Simulation summary

When Cs2ZrF6 (caesium hexafluorozirconate) (space group P-3m1) is calculated with r²SCAN+rVV10, the density is 4.60 g/cm³, the energy above competing phases is -58 meV/atom and the cohesive energy is 5.17 eV/atom.
We ran r²SCAN+U on ZnCr2F12 (space group R-3) and found that its density is 3.54 g/cm³ and its energy above competing phases is 7 meV/atom.
When U2PN (space group C2/m) is calculated with r²SCAN+rVV10, the density is 11.99 g/cm³, the cohesive energy is 6.39 eV/atom and the states at Fermi level is 0.574 per eV per atom.
We ran r²SCAN+rVV10 on AcTh2PS4 (space group P2_1/c) and found that its density is 7.27 g/cm³, its energy above competing phases is 25 meV/atom and its cohesive energy is 6.31 eV/atom.
We ran PBE on Cs5GdSe4 (space group P-4m2) and found that its density is 3.68 g/cm³, its energy above competing phases is 53 meV/atom and its cohesive energy is 3.07 eV/atom.
We ran r²SCAN+rVV10 on Mo3TeSe3 (space group R-3) and found that its density is 7.01 g/cm³, its energy above competing phases is 39 meV/atom, its cohesive energy is 4.61 eV/atom and its states at Fermi level is 0.54 per eV per atom.
When Hf2Ti3SiAs2 (space group Cmcm) is calculated with r2SCAN, the density is 8.46 g/cm³, the energy above competing phases is 31 meV/atom, the cohesive energy is 5.59 eV/atom and the states at Fermi level is 0.57 per eV per atom.
We ran r2SCAN on ScAl2CON (space group R-3m) and found that its density is 3.51 g/cm³, its energy above competing phases is 24 meV/atom and its cohesive energy is 6.22 eV/atom.